DFT-HSE06 predicts that In on Si's site next to interstitial Fe in diamond cubic Si (Fd-3m) (charge +1, spin 2, about Cs symmetry) has a total iron spin population of 3.11 electrons, a total indium spin population of 0.09 electrons and a total silicon spin population of 0.81 electrons.